First-principles data

Calculations on Rh2O3(II)-type chromia with r²SCAN+U yield a ρ_calc of 5.36 g cm⁻³ and a formation energy with respect to competing phases of 50 meV/atom. As measured, Cr2O3 (eskolaite, R-3c) has a density of 5.21 g/cm³ (298 K).
Calculations on Lu3Au3Bi4 (I-43d) with r2SCAN yield a r2SCAN full-QHA average linear CTE at 300 K of 17.1 10⁻⁶/K and a fraction of the positive contribution to thermal expansion canceled by modes with negative Grüneisen parameters at 300 K (r2SCAN) of 0.00 %.
Calculations on Ga6LiSi (Imm2) with HSE06 yield a theoretical electronic band gap of 1.0 eV.
With the Boltzmann equation for a metal (r²SCAN, scaled by Ziman's formula, with PBEsol's spin-orbit correction), we obtain for Mg6GeSb (P4/nmm) (spin-orbit: if heavy) a ρph(77 K) from Ziman's formula (r2SCAN, with any SOC correction) of 2.34 uOhm cm.
Calculations on CdYLa6 (P-62c) with r2SCAN yield an average volume per atom of 34 Å^3/atom.
With r2SCAN, we obtain for NaSiB3 (Pnma) an average volume per atom of 12 Å^3/atom.
Calculations on Zr6ON2 (Pnnm) with linear response in r²SCAN yield a λep of 0.62.
With Boltzmann equation in r²SCAN, with Zn's mass set to 27, we obtain for Al2ZnSiAs4 (I-42m) (temperature: 300, grain: 20, mass of: Zn, mass: 27.0) an average lattice thermal conductivity at 300 K for a grain size of 20 nm (BTE, r2SCAN, atomic mass of one element modified) of 5.75 W/(m K).
With r²SCAN+rVV10, we obtain for HgCdSnS4 (Imma) a formation energy from the elements of -0.5 eV atom⁻¹.
With HSE06, we obtain for CrMo3Li4Si4B4P16 (R3m) a magnetic moment of 0.0 Bohr magnetons per atom.
With r2SCAN, we obtain for Al6ZrHf (116) (I4/mmm) a γ_surf of 1.7 J m⁻².
With r2SCAN, we obtain for the (10-14) surface of Mg2Re2Te5 (R-3) a γ_surf of 0.2 J m⁻².